Computed values

formula  space group  method  calculated energy band gap [eV]
PbHgF4  Fddd  DFT-r2SCAN  3.05